Calculated properties

Hf2CN(110) slab in #123, 4.6 Å film
functional: GGA-PBEsol
mean density of states in a window of roughly ±0.2 eV centred on EF: 0.324 states/eV per atom

CrNbS2Se2 in P2/m
functional: rev-vdW-DF2
mean density of states in a window of roughly ±0.2 eV centred on EF: 0.439 states/eV per atom
spin polarization near the Fermi level: 17.18 %
largest local spin magnetic moment μ_spin: 2.397 Bohr magnetons

NbTaP2(010) slab in #25, 5.0 Å film
functional: r²SCAN
mean density of states in a window of roughly ±0.2 eV centred on EF: 0.816 states/eV per atom

IrO2 in P42/mnm, (100) surface, 11.4 Å film
functional: LDA
mean density of states in a window of roughly ±0.2 eV centred on EF: 0.821 states/eV per atom